titanium cluster containing 5 atoms, supported on molybdenum(110), lowest form found, unreacted with the surface by RPBE (remark: the same calculation in r2SCAN+rVV10 missed its lab check) → binding energy per atom against isolated adatoms (positive if bound) 0.34 eV, energy to detach one atom as an isolated adatom 0.32 eV, energy per atom relative to the bulk metal -0.20 eV, binding energy per atom against free atoms (positive if bound) 5.01 eV, energy to split into adsorbed clusters of 3 and 2 atoms 0.66 eV
a 2-atom Mo cluster on Si(100)-(2×1), with one H on each dimer atom, lowest form found, including any reaction with the surface by DFT (PBEsol) (remark: the same calculation in r2SCAN+rVV10 missed its lab check; an atom lies within the surface; it reacts with the surface, and a lower structure may well be missing) → binding energy per atom against isolated adatoms (positive if bound) 0.43 eV
a 3-atom Ru cluster on bare cubic TaN(100), distorted, lowest form found, unreacted with the surface by DFT (PBEsol) (remark: the same calculation in r2SCAN+rVV10 missed its lab check; rests on an intact structure that is metastable against reacting with the surface; a soft, vacancy-free slab, unlike the real crystal) → binding energy per atom against isolated adatoms (positive if bound) 0.52 eV, energy to detach one atom as an isolated adatom 0.91 eV
3-atom Co cluster on chlorinated monoclinic HfO2(-111), with 2.3 terminal Cl and 6.9 bridging Cl per nm², lowest form found, including any reaction with the surface by r2SCAN+rVV10 (remark: this method missed its lab check; it reacts with the surface, and a lower structure may well be missing) → binding energy per atom against isolated adatoms (positive if bound) 0.64 eV, binding energy per atom against free atoms (positive if bound) 3.11 eV
a 4-atom Mg cluster on monolayer WSe2, lowest form found, unreacted with the surface by rev-vdW-DF2 (remark: the same calculation in r2SCAN+rVV10 missed its lab check) → binding energy per atom against isolated adatoms (positive if bound) 0.24 eV, energy per atom relative to the bulk metal 0.87 eV, binding energy per atom against free atoms (positive if bound) 0.51 eV, energy to split into adsorbed clusters of 2 and 2 atoms 0.54 eV
rhodium cluster containing 4 atoms, supported on tungsten(110), lowest form found, unreacted with the surface by DFT (PBEsol) (remark: the same calculation in r2SCAN+rVV10 missed its lab check) → binding energy per atom against isolated adatoms (positive if bound) 0.17 eV, energy to detach one atom as an isolated adatom 0.32 eV, energy per atom relative to the bulk metal -0.58 eV, binding energy per atom against free atoms (positive if bound) 7.25 eV, energy to split into adsorbed clusters of 2 and 2 atoms 0.51 eV
antimony cluster containing 6 atoms, supported on titanium(0001), lowest form found, unreacted with the surface by r2SCAN+rVV10 (remark: this method missed its lab check; a larger cell may hold a lower, longer shape; the slab's magnetism may be an artefact; a cluster fell apart in this method) → binding energy per atom against isolated adatoms (positive if bound) -0.14 eV, binding energy per atom against free atoms (positive if bound) 4.40 eV
a 2-atom Ag cluster on 4H-SiC(0001), with one H on each top Si atom, lowest form found, unreacted with the surface by DFT (PBEsol) (remark: the same calculation in r2SCAN+rVV10 missed its lab check) → binding energy per atom against isolated adatoms (positive if bound) 0.88 eV, energy to detach one atom as an isolated adatom 1.76 eV, energy per atom relative to the bulk metal 1.81 eV, binding energy per atom against free atoms (positive if bound) 1.28 eV